First-principles data

formula & symmetry & system & theory & remark & dipolar hyperfine constant T(¹⁸³W) (A∥ = A_iso + 2T) [MHz] \\
\hline
monoclinic HfO2 & P21/c & Mg on Hf's site next to W on Hf's site, charge +1, spin 1/2, about C1 symmetry, nucleus: W with 7 O at 1.80 to 2.24 Å, part of the defect, 3.7 Å from the atom with the most spin & r²SCAN on HSE06 geometries & transition-metal guests' couplings missed their lab check; this charge is never the stable one; the isotropic part lacks core polarization; in a test radical the isotropic part was over 25% off the all-electron value & 0.03 \\
ordered Hf0.5Zr0.5O2 & Pc & complex of Hf-site W and Hf-site Ga, polar orthorhombic phase, Hf and Zr in alternate (001) planes, charge 0, spin 1/2, about C1 symmetry, nucleus: W with 7 O at 1.89 to 2.28 Å, part of the defect and with the most spin & r²SCAN on HSE06 geometries & transition-metal guests' couplings missed their lab check; the orbital term is left out, and may be large; the isotropic part lacks core polarization; in a test radical the isotropic part was over 25% off the all-electron value & -30.9 \\